With DFT-r2SCAN, we obtain for Sc2RuSnC [P4/mmm] a small-sphere absorption in water over the 400–700 nm range of 16 μm²/μm³ and a small-sphere absorption in water over the 700–1350 nm range of 7.2 μm²/μm³.
Calculations on InNbZr2 [P4/mmm] with DFT-r2SCAN yield a small-sphere absorption in water over the 400–700 nm range of 11 μm²/μm³ and a small-sphere absorption in water over the 700–1350 nm range of 6.1 μm²/μm³.